Simulation summary

Task: estimate the GGA-PBE result for Pd2AuAgLi2O4 (#25) ((100) in-plane biaxial strain of +1%).
Answer: a-axis length 2.988 Å, b-axis lattice constant 4.487 Å, c-axis lattice parameter 19.44 Å, density ρ 7.588 g/cc, average nearest-neighbour interatomic distance 2.072 Å and minimum first-shell distance around Ag 2.265 Å

Q: What does PBE+D3(BJ) give for ZrPCl (#156) ((0001) in-plane biaxial strain of +0.8%)?
A: The volume is 23 Å³ per atom.